DFT results

| compound | case | functional | remark | result |
|---|---|---|---|---|
| clean rutile TiO2 (110) surface | ordered monolayer of the carboxylic acid C19H38O2 (R-COOH → RCOO* + H*, R = octadecyl, H* on a surface anion), 5.23 molecules/nm², 2 per cell | BEEF-vdW on rev-vdW-DF2 geometries | not checked against measurements; sensitive to the slab's thickness; not every molecule is bonded to the surface; protons moved, so the layer isn't quite the equation's product | reaction energy per molecule relative to the uncoated surface and gas-phase molecules (negative = favorable) -2.10 eV |
| pristine (111) facet of Ir | ordered monolayer of the carboxylic acid C3H6O2 (R-COOH → RCOO* + ½ H2, R = ethyl), 4.49 molecules/nm², 2 per cell | r2SCAN+rVV10 on rev-vdW-DF2 geometries | not checked against measurements; a thicker slab probably binds a little more strongly | reaction energy per molecule relative to the uncoated surface and gas-phase molecules (negative = favorable) -1.17 eV |
| bare θ-TaN(0001), ending in Ta | ordered monolayer of the phosphonic acid C6H7O3P (R-PO(OH)2 → RPO3H* + ½ H2, R = phenyl), 3.84 molecules per nm², 2 per cell | BEEF-vdW on rev-vdW-DF2 geometries | not checked against measurements; the uncoated surface has a lower, rebuilt form; not every molecule is bonded to the surface; a ring has leant over, and binds through its carbons; a proton has passed between the heads, so the equation gives their average form | reaction energy per molecule relative to the uncoated surface and gas-phase molecules (negative = favorable) -3.00 eV |
| pristine (110) facet of Mo | ordered monolayer of the phosphonic acid C7H9O3P (R-PO(OH)2 → RPO3H* + ½ H2, R = benzyl), 4.09 molecules/nm², 2 per cell | optB88-vdW on rev-vdW-DF2 geometries | not checked against measurements | reaction energy per molecule relative to the uncoated surface and gas-phase molecules (negative = favorable) -3.46 eV |
| pristine (10-10) facet of Ru | ordered monolayer of the carboxylic acid C5H10O2 (R-COOH → RCOO* + ½ H2, R = butyl), 3.49 molecules/nm², 2 per cell | BEEF-vdW on rev-vdW-DF2 geometries | not checked against measurements | reaction energy per molecule relative to the uncoated surface and gas-phase molecules (negative = favorable) -1.64 eV; bare-surface work function Φ_0 4.95 eV |
| bare CoSi2(111), ending in a Si-Co-Si trilayer | ordered monolayer of the amine C10H6F17N (R-NH2 → RNH2*, R = 1H,1H,2H,2H-perfluorodecyl), 2.34 molecules/nm², 2 per cell | BEEF-vdW on rev-vdW-DF2 geometries | not checked against measurements | reaction energy per molecule relative to the uncoated surface and gas-phase molecules (negative = favorable) -1.54 eV; bare-surface work function Φ_0 5.37 eV |
| bare wurtzite ZnO(10-10) | ordered monolayer of the thiol C2H6S (R-SH → RS* + H*, R = ethyl, H* on a surface anion), 4.47 molecules per nm², 3 per cell | r2SCAN+rVV10 on rev-vdW-DF2 geometries | not checked against measurements | reaction energy per molecule relative to the uncoated surface and gas-phase molecules (negative = favorable) -2.06 eV |
| hydroxylated rutile SnO2(110), with 4.7 terminal OH and 4.7 bridging OH per nm² | ordered monolayer of the silanetriol C12H28O3Si (O-H* + R-Si(OH)3 → O-Si(OH)2R* + H2O, R = dodecyl), 4.66 molecules/nm², 2 per cell | optB88-vdW on rev-vdW-DF2 geometries | not checked against measurements; sensitive to the slab's thickness; the silanes aren't cross-linked; includes a rearrangement of the surface | reaction energy per molecule relative to the uncoated surface and gas-phase molecules (negative = favorable) -1.63 eV |
| pristine (111) facet of Ag | ordered monolayer of the alcohol C4H10O (R-OH → RO* + ½ H2, R = butyl), 5.56 molecules/nm², 2 per cell | BEEF-vdW on rev-vdW-DF2 geometries | not checked against measurements | reaction energy per molecule relative to the uncoated surface and gas-phase molecules (negative = favorable) 0.39 eV; bare-surface work function Φ_0 4.65 eV |
| bare (001)-oriented monoclinic ZrO2 surface | ordered monolayer of the sulfonic acid C8H18O3S (R-SO3H → RSO3* + H*, R = octyl, H* on a surface anion), 3.73 molecules/nm², 1 per cell | rev-vdW-DF2 | not checked against measurements; the surface may rebuild to a lower form | reaction energy per molecule relative to the uncoated surface and gas-phase molecules (negative = favorable) -3.31 eV; ΔE_rxn per unit area (vs uncoated surface + gas, negative if exothermic) -12.3 eV/nm² |
| uncoated RuAl(110) substrate | ordered monolayer of the thiol C6H6S (R-SH → RS* + ½ H2, R = phenyl), 3.99 molecules/nm², 2 per cell | rev-vdW-DF2 | not checked against measurements; r2SCAN+rVV10's magnetism here may be an artefact; a ring has leant over, and binds through its carbons | reaction energy per molecule relative to the uncoated surface and gas-phase molecules (negative = favorable) -2.50 eV; ΔE_rxn per unit area (vs uncoated surface + gas, negative if exothermic) -10.0 eV/nm² |
| pristine (0001) facet of Ti | ordered monolayer of the thiol C12H26S (R-SH → RS* + ½ H2, R = dodecyl), 4.49 molecules/nm², 1 per cell | BEEF-vdW on rev-vdW-DF2 geometries | not checked against measurements; r2SCAN+rVV10's magnetism here may be an artefact; without spin, though the layer may be magnetic | reaction energy per molecule relative to the uncoated surface and gas-phase molecules (negative = favorable) -3.14 eV |
| pristine (100) facet of Cu | ordered monolayer of the alcohol C18H38O (R-OH → RO* + ½ H2, R = octadecyl), 4.51 molecules/nm², 2 per cell | optB88-vdW on rev-vdW-DF2 geometries | not checked against measurements | reaction energy per molecule relative to the uncoated surface and gas-phase molecules (negative = favorable) -2.56 eV |
| clean rutile GeO2 (110) surface | ordered monolayer of the amine C12H27N (R-NH2 → RNH2*, R = dodecyl), 3.74 molecules/nm², 2 per cell | rev-vdW-DF2 | not checked against measurements; sensitive to the slab's thickness | reaction energy per molecule relative to the uncoated surface and gas-phase molecules (negative = favorable) -2.43 eV; ΔE_rxn per unit area (vs uncoated surface + gas, negative if exothermic) -9.1 eV/nm² |
| bare Au(111) | ordered monolayer of the carboxylic acid C11H5F17O2 (R-COOH → RCOO* + ½ H2, R = 1H,1H,2H,2H-perfluorodecyl), 2.75 molecules per nm², 1 per cell | optB88-vdW on rev-vdW-DF2 geometries | not checked against measurements; without the herringbone reconstruction | reaction energy per molecule relative to the uncoated surface and gas-phase molecules (negative = favorable) -0.84 eV |
| bare α-Al2O3(1-102) | ordered monolayer of the sulfonic acid C8H18O3S (R-SO3H → RSO3* + H*, R = octyl, H* on a surface anion), 4.11 molecules per nm², 1 per cell | rev-vdW-DF2 | not checked against measurements | reaction energy per molecule relative to the uncoated surface and gas-phase molecules (negative = favorable) -3.98 eV; ΔE_rxn per unit area (vs uncoated surface + gas, negative if exothermic) -16.3 eV/nm² |
| uncovered β-Ga2O3 (010) surface | ordered monolayer of the sulfonic acid C12H26O3S (R-SO3H → RSO3* + H*, R = dodecyl, H* on a surface anion), 4.37 molecules/nm², 3 per cell | rev-vdW-DF2 | not checked against measurements; the uncoated surface has a lower, rebuilt form | reaction energy per molecule relative to the uncoated surface and gas-phase molecules (negative = favorable) -3.59 eV; ΔE_rxn per unit area (vs uncoated surface + gas, negative if exothermic) -15.7 eV/nm² |
| 4H-SiC(0001):OH, with a 1:1 ratio of OH to top-layer Si atoms | ordered monolayer of the aminosilane C6H17NSi (O-H* + R-SiMe2(NMe2) → O-SiMe2R* + HNMe2, R = ethyl), 2.44 molecules/nm², 1 per cell | rev-vdW-DF2 | not checked against measurements; on the hexagonally stacked one of this polytype's two terraces | reaction energy per molecule relative to the uncoated surface and gas-phase molecules (negative = favorable) -0.22 eV; ΔE_rxn per unit area (vs uncoated surface + gas, negative if exothermic) -0.5 eV/nm² |
| bare GaN(10-10) | ordered monolayer of the carboxylic acid C13H26O2 (R-COOH → RCOO* + H*, R = dodecyl, H* on a surface anion), 3.04 molecules per nm², 1 per cell | rev-vdW-DF2 | not checked against measurements | reaction energy per molecule relative to the uncoated surface and gas-phase molecules (negative = favorable) -4.29 eV; ΔE_rxn per unit area (vs uncoated surface + gas, negative if exothermic) -13.1 eV/nm² |
| bare Ni(111) | ordered monolayer of the phosphonic acid C18H39O3P (R-PO(OH)2 → RPO3H* + ½ H2, R = octadecyl), 3.21 molecules per nm², 1 per cell | BEEF-vdW on rev-vdW-DF2 geometries | not checked against measurements | reaction energy per molecule relative to the uncoated surface and gas-phase molecules (negative = favorable) -2.12 eV; bare-surface work function Φ_0 5.26 eV |
| bare AlN(10-10) | ordered monolayer of the carboxylic acid C9H18O2 (R-COOH → RCOO* + H*, R = octyl, H* on a surface anion), 4.32 molecules per nm², 2 per cell | BEEF-vdW on rev-vdW-DF2 geometries | not checked against measurements | reaction energy per molecule relative to the uncoated surface and gas-phase molecules (negative = favorable) -4.35 eV |
| pristine (111) facet of Al | ordered monolayer of the phosphonic acid C11H25O3P (R-PO(OH)2 → RPO3H* + ½ H2, R = undecyl), 4.15 molecules/nm², 2 per cell | optB88-vdW on rev-vdW-DF2 geometries | not checked against measurements; a thicker slab binds a little more weakly | reaction energy per molecule relative to the uncoated surface and gas-phase molecules (negative = favorable) -3.89 eV |
| bare Pt(111) | ordered monolayer of the thiol C10H5F17S (R-SH → RS* + ½ H2, R = 1H,1H,2H,2H-perfluorodecyl), 3 molecules per nm², 1 per cell | BEEF-vdW on rev-vdW-DF2 geometries | not checked against measurements | reaction energy per molecule relative to the uncoated surface and gas-phase molecules (negative = favorable) -1.78 eV; bare-surface work function Φ_0 5.92 eV |
| pristine (110) facet of W | ordered monolayer of the phosphonic acid C11H26NO3P (R-PO(OH)2 → RPO3H* + ½ H2, R = 11-aminoundecyl), 4.04 molecules/nm², 2 per cell | r2SCAN+rVV10 on rev-vdW-DF2 geometries | not checked against measurements | reaction energy per molecule relative to the uncoated surface and gas-phase molecules (negative = favorable) -3.84 eV; bare-surface work function Φ_0 5.02 eV |